Calculated properties

Crystal & Symmetry & Case & Functional & Remark & Result \\
\hline
Ti$_{2}$Pt$_{2}$In & P4/mbm, no. 127 & - & PET-OMat-S (machine-learned potential) & - & bulk modulus 150 GPa \\
Fe$_{2}$PtAl$_{3}$ & P4/mmm, no. 123 & - & LDA & - & density of states within about 0.2 eV of the Fermi level 0.760 states/eV per atom; spin polarisation near the Fermi level -33.80 %; largest spin moment on one atom 0.249 μB \\
Ti$_{2}$Ru$_{2}$CoCuAl$_{2}$ & P$\bar{4}$m2, no. 115 & - & PBEsol & - & volume 13 Å³ per atom \\
Cs$_{2}$NaBi & P6$_{3}$/mmc, no. 194 & - & BEEF-vdW & - & volume 52 Å³ per atom \\
C$_{18}$H$_{4}$F$_{4}$N$_{4}$S$_{4}$ & P$\bar{1}$, no. 2 & at 2 GPa & HSE06+D3 & - & calculated smallest direct gap 2.196 eV; hole mass (harmonic mean over directions) 1.490 m_e \\
HfTiPd$_{4}$ & P4/mmm, no. 123 & - & OFR2 & - & density of states within about 0.4 eV of the Fermi level 0.588 states/eV per atom \\
RuNiF$_{6}$ & R$\bar{3}$, no. 148 & - & MACE-MPA-0 (machine-learned potential) & without LO-TO splitting & highest zone-center phonon 589 cm⁻¹ \\
MgCdO$_{2}$ & P4/nmm, no. 129 & - & PBEsol & - & shear modulus (Hill average) 65.88 GPa; Young's modulus (Hill average) 171.9 GPa; elastic constant C11 248.6 GPa; elastic constant C12 94.82 GPa; elastic constant C13 102.8 GPa \\
KAg$_{3}$S$_{2}$ & R$\bar{3}$m, no. 166 & - & MACE-MPA-0 (machine-learned potential) & - & formation energy -0.3 eV per atom \\
Ag$_{2}$SbF$_{8}$ & C2/m, no. 12 & - & SevenNet-0 (machine-learned potential) & doubtful: it includes the strain energy of another functional's geometry & formation energy -1.7 eV per atom \\
ZrAuGa & P$\bar{6}$m2, no. 187 & - & PET-MAD-S 1.6 (machine-learned potential) & - & shear modulus (Hill average) 63.82 GPa; Young's modulus (Hill average) 165.4 GPa; elastic constant C11 235.5 GPa; elastic constant C12 130.6 GPa; elastic constant C13 84.35 GPa; elastic constant C33 175.8 GPa \\
Ti$_{8}$Si$_{2}$C$_{3}$N & Cm, no. 8 & - & HSE06 & - & density of states within about 0.4 eV of the Fermi level 0.322 states/eV per atom \\